compound; symmetry; theory; remark; result
CdSnSbP; Cc, #9; r2SCAN + SOC; The undoped crystal's own electrons and holes change the coefficient by 10 μV/K or more up to 10¹⁸ per cm³ at 600 K and up to 10¹⁹ at 900 K, and the second set's often at heavier doping and lower temperature too. Those values, of which some even have their sign reversed, hang on the gap, and on giving electrons and holes the same relaxation time. r2SCAN usually makes a gap too narrow. HSE06 gives these bands a gap of 0.56 eV; "Seebeck coefficient S of the undoped material at 300 K along the principal axis of lowest conductivity -383 μV K⁻¹; Seebeck coefficient S of the undoped material at 600 K along the principal axis of lowest conductivity -202 μV K⁻¹; Seebeck coefficient S of the undoped material at 900 K along the principal axis of lowest conductivity -144 μV K⁻¹"
P; P-3m1, #164; HSE06 + SOC; -; "thermopower S (undoped, T = 600 K) -268 μV K⁻¹; thermopower S (undoped, T = 900 K) -201 μV K⁻¹"
Al2SiO; I-42d, #122; HSE06 + SOC; -; "thermopower S (undoped, T = 300 K) 22 μV K⁻¹; thermopower S (undoped, T = 600 K) 21 μV K⁻¹; thermopower S (undoped, T = 900 K) 19 μV K⁻¹"
Mo2TeSe2S; P3m1, #156; r2SCAN + SOC; The undoped crystal's own electrons and holes change the coefficient by 10 μV/K or more up to 10²⁰ per cm³ at 300 K, up to 10²⁰ at 600 K and up to 10²¹ at 900 K, and the second set's often at heavier doping and lower temperature too. Those values hang on the overlap, and on giving electrons and holes the same relaxation time. r2SCAN can close a real gap. HSE06 gives these bands no gap; "thermopower S (undoped, T = 300 K) 24 μV K⁻¹; thermopower S (undoped, T = 600 K) 12 μV K⁻¹; thermopower S (undoped, T = 900 K) 2 μV K⁻¹"
Pt2SeS3; C2/m, #12; r2SCAN + SOC; The undoped crystal's own electrons and holes change the coefficient by 10 μV/K or more up to 10¹⁹ per cm³ at 900 K, and the second set's often at heavier doping and lower temperature too. Those values, of which some even have their sign reversed, hang on the gap, and on giving electrons and holes the same relaxation time. r2SCAN usually makes a gap too narrow. HSE06 gives these bands a gap of 1.45 eV; "Seebeck coefficient along the most conductive principal axis at 600 K without doping -478 μV K⁻¹; Seebeck coefficient along the most conductive principal axis at 900 K without doping -308 μV K⁻¹; undoped Seebeck coefficient along the second-best conducting direction at 600 K -367 μV K⁻¹; undoped Seebeck coefficient along the second-best conducting direction at 900 K -293 μV K⁻¹; Seebeck coefficient S of the undoped material at 600 K along the principal axis of lowest conductivity -453 μV K⁻¹; Seebeck coefficient S of the undoped material at 900 K along the principal axis of lowest conductivity -380 μV K⁻¹"
Bi8Se9; R-3m, #166; HSE06 + SOC; -; "intrinsic Seebeck coefficient along the a axis at 300 K -9 μV K⁻¹; intrinsic Seebeck coefficient along the a axis at 600 K -26 μV K⁻¹; intrinsic Seebeck coefficient along the a axis at 900 K -39 μV K⁻¹"
Zn2Sn2As3N; C2; r2SCAN + SOC; The undoped crystal's own electrons and holes change the coefficient by 10 μV/K or more up to 10¹⁹ per cm³ at 300 K, up to 10²⁰ at 600 K and up to 10²⁰ at 900 K, and the second set's often at heavier doping and lower temperature too. Those values, of which some even have their sign reversed, hang on the gap, and on giving electrons and holes the same relaxation time. r2SCAN usually makes a gap too narrow. HSE06 gives these bands a gap of 0.27 eV; "Seebeck coefficient S of the undoped material at 300 K along the principal axis of lowest conductivity -111 μV K⁻¹; Seebeck coefficient S of the undoped material at 600 K along the principal axis of lowest conductivity -100 μV K⁻¹; Seebeck coefficient S of the undoped material at 900 K along the principal axis of lowest conductivity -100 μV K⁻¹"
AgAlTeS; I212121, #24; r2SCAN + SOC; -; thermopower S (undoped, T = 900 K) -576 μV K⁻¹